Formula; Symmetry; System; Method; Remark; Result
Cu2VO3(PO4); Cm; (010) surface, ending in Cu over 2 O; r²SCAN; -; surface formation energy 0.71 J m⁻²
α-quartz SiO2; P3221; C on O's site next to F on O's site; PBE0; C_O–F_O(-1) has rearranged away from the named sites; binding energy Eb (positive means attraction) for (C_O–F_O)′ formed from C_O× + F_O′ 5.03 eV